Computed values

antifluorite Li2S in Fm-3m (+2% biaxial strain in the (001) plane) was studied in AM05, where its strain energy equals 3.475 meV atom⁻¹ and its average in-plane stress (tensile positive) equals 1.766 GPa. Within PET-OMat-S (machine-learned potential), PtPdSi in P-43m is found to have a G_Hill of 30.83 GPa, a polycrystalline Young's modulus (Hill) of 87.25 GPa, a maximum zone-centre phonon frequency ω_max of the modelled cell of 353.4 1/cm, an energy relative to the F-43m ordering of 4.180 meV atom⁻¹, a ν_VRH of 0.415 and a polycrystalline longitudinal sound velocity of 4.279 km/s. Zn3TeO6 in R3 (on the lattice of Ni3TeO6) was studied in GGA-PBE, where its calculated band gap equals 1.38 eV. Within GGA-PBEsol, GaAlAsSb in Pmm2 (-2.25% uniaxial strain along [100]) is found to have a strain energy of 3.976 meV atom⁻¹ and an applied uniaxial stress (σ > 0 for tension) of -2.199 GPa. A 2D form of CaCuCl4 was studied in MACE-MPA-0 (machine-learned potential), where its lowest zone-centre optic mode frequency (negative when imaginary) equals -124.5 1/cm. Within RPBE, cubic perovskite CsHgF3 in Pm-3m (+1.2% biaxial strain in the (001) plane) is found to have a strain energy of 0.906 meV atom⁻¹ and an average in-plane stress (tensile positive) of 0.734 GPa. A 2D form of As2SeTe2 was studied in HSEsol, where its valence band maximum below the vacuum level equals 5.23 eV. NaSr2Ta3O10 in P4/mmm was studied in r2SCAN meta-GGA, where its E_form equals -3.11 eV/atom.